We ran r²SCAN on trigonal SrAl₂Si₂ (P3̄m1, no. 164) and found that its total magnetic moment per atom is 0.00 μB per atom.
We ran r²SCAN+rVV10 on triclinic Hg₂P₂O₇·2H₂O (P1̄, no. 2) and found that its total magnetic moment per atom is 0.00 μB per atom.
When Ba2Sb3 (Immm) is calculated with r²SCAN+rVV10, the total magnetic moment per atom is 0.00 μB per atom.
We ran r²SCAN+rVV10 on TaON (I41md) and found that its total magnetic moment per atom is 0.00 μB per atom.
When RbReO2Cl4 (P1) is calculated with r²SCAN+rVV10, the total magnetic moment per atom is 0.00 μB per atom.
We ran PBEsol on LaC6 (P6/mmm) and found that its total magnetic moment per atom is 0.00 μB per atom.
We ran r²SCAN on tetragonal MgPd₆SnB (P4/nmm, no. 129) and found that its total magnetic moment per atom is 0.00 μB per atom.
We ran rev-vdW-DF2 on HgI2-type ZnCl₂ and found that its total magnetic moment per atom is 0.00 μB per atom.
We ran r²SCAN on triclinic PbHgP₂Se₆ (P1̄, no. 2) and found that its total magnetic moment per atom is 0.00 μB per atom.
We ran PBE0 on Ca2(CN2)F2 (P21/m) and found that its total magnetic moment per atom is 0.00 μB per atom.
We ran r²SCAN+rVV10 on tetragonal KNaLi₁₂S₇ (P4/nmm, no. 129) and found that its total magnetic moment per atom is 0.00 μB per atom.
We ran r²SCAN on rhombohedral TlAg₂RhF₆ (R3̄, no. 148) and found that its total magnetic moment per atom is 0.00 μB per atom.
We ran r²SCAN+rVV10 on orthorhombic YRh₃Si₂ (Imma, no. 74) and found that its total magnetic moment per atom is 0.00 μB per atom.
When monoclinic (NO)(BF₄) (Cm, no. 8) is calculated with optB86b-vdW, the total magnetic moment per atom is 0.00 μB per atom.
We ran r²SCAN+rVV10 on rhombohedral SrAcClF₄ (R3m, no. 160) and found that its total magnetic moment per atom is 0.00 μB per atom.
When cubic Cs₂NaInCl₆ (Fm3̄m, no. 225) is calculated with r²SCAN+rVV10, the total magnetic moment per atom is 0.00 μB per atom.
When monoclinic LiGeSbTe₃ (Cc, no. 9) is calculated with r²SCAN+rVV10, the total magnetic moment per atom is 0.00 μB per atom.
We ran r²SCAN+rVV10 on tetragonal Cs₂AgAuCl₆ (I4/mmm, no. 139) and found that its total magnetic moment per atom is 0.00 μB per atom.
When CsCuCdI6 (P2) is calculated with r²SCAN+rVV10, the total magnetic moment per atom is 0.00 μB per atom.
When orthorhombic Ra₂AgAu (Amm2, no. 38) is calculated with r²SCAN, the total magnetic moment per atom is 0.00 μB per atom.
When tetragonal SrPtAl (P4/nmm, no. 129) is calculated with r²SCAN, the total magnetic moment per atom is 0.00 μB per atom.
When rhombohedral KPtCd₄As₂ (R3̄m, no. 166) is calculated with r²SCAN, the total magnetic moment per atom is 0.00 μB per atom.
We ran r²SCAN on Li6Ba2Cd (P4/mmm) and found that its total magnetic moment per atom is 0.00 μB per atom.
We ran r²SCAN on orthorhombic YAl₃C (Cmcm, no. 63) and found that its total magnetic moment per atom is 0.00 μB per atom.
When K2HgO2 (I4/mmm) is calculated with r²SCAN+rVV10, the total magnetic moment per atom is 0.00 μB per atom.
We ran r²SCAN+D4 on trigonal AuICl₂ (P3₁21, no. 152) and found that its total magnetic moment per atom is 0.00 μB per atom.
When tetragonal CsMn₂P₂ (I4/mmm, no. 139) is calculated with r²SCAN, the total magnetic moment per atom is 0.00 μB per atom.
When PdBrCl (P3m1) is calculated with rev-vdW-DF2, the total magnetic moment per atom is 0.00 μB per atom.
We ran r²SCAN+rVV10 on Na2S2O3 (Cm) and found that its total magnetic moment per atom is 0.00 μB per atom.
We ran r²SCAN+rVV10 on cubic TiTa₂W (Fm3̄m, no. 225) (remark: the magnetic order is undecided) and found that its total magnetic moment per atom is 0.00 μB per atom.
When BiWN3 (R3c) is calculated with r²SCAN, the total magnetic moment per atom is 0.00 μB per atom.
We ran HSE06 on monoclinic LiUSiO₅ (Cc, no. 9) and found that its total magnetic moment per atom is 0.00 μB per atom.